Calculated properties

compound, space group, theory, transverse sound velocity vt of the polycrystalline aggregate [km s⁻¹], Debye temperature (elastic) [K]
TaFe3, Fm-3m, PET-OMat-S (machine-learned potential), 2.494, 354.7
Ca2Cd2SbAsI2, Fmm2, DFT-PBE, 1.010, 97.50
trigonal Hf-Al-Ru compound Hf2AlRu3, "P-3m1, no. 164", PET-OMAD-S (machine-learned potential), 2.818, 376.4
cubic Si3Ge5, "P-43m, no. 215", Tersoff (force field), 3.647, 431.5
monoclinic Ta4AsP3, "C2, no. 5", PET-OMat-S (machine-learned potential), 3.112, 406.5
rhombohedral cadmium aluminum indium oxide (Cd2AlIn3O8), "R-3m, no. 166", MACE-MPA-0 (machine-learned potential), 2.785, 390.9
rhombohedral yttrium indium gallium oxide (Y2InGaO6), "R3, no. 146", DFT-PBEsol, 3.259, 465.9
orthorhombic Sn2SiGeO8, "Imm2, no. 44", DFT-PBEsol, 3.958, 602.4
monoclinic ZnCd3Se2Te2, "Cm, no. 8", DFT-PBE, 1.700, 180.5
orthorhombic Sr-Zn-Cu compound SrZn4Cu, "Cmmm, no. 65", PET-OMAD-S (machine-learned potential), 2.312, 296.8
orthorhombic Hg2CdZnS3Se, "Pmm2, no. 25", PET-MAD-S 1.6 (machine-learned potential), 1.666, 191.2
tetragonal Sr-Ca-Hg-Sn compound SrCa3Hg2Sn2, "P-4m2, no. 115", DFT-PBE, 2.110, 224.0
Pt3PdBi3Sb5, P1, MACE-MPA-0 (machine-learned potential), 1.784, 204.4
rhombohedral tantalum vanadium boride (Ta2VB6), "R-3m, no. 166", DFT (r2SCAN), 4.715, 752.7
ZnCd4HgS6, Pm, MACE-MPA-0+D3(BJ) (machine-learned potential), 1.708, 198.1
rhombohedral SnCdMgGeO6, "R3, no. 146", DFT-PBEsol, 3.689, 550.9
trigonal gallium aluminum indium nitride (Ga3AlIn2N6), "P31m, no. 157", DFT-PBEsol, 3.738, 535.5
orthorhombic Cd4SeS2Te, "Pmm2, no. 25", PET-OMat-S (machine-learned potential), 1.744, 189.0
orthorhombic Hf-Zr-Al compound Hf3ZrAl12, "Amm2, no. 38", SevenNet-0 (machine-learned potential), 2.245, 291.6
triclinic HfGeSi2N4O2, "P1, no. 1", MACE-MPA-0 (machine-learned potential), 3.134, 430.2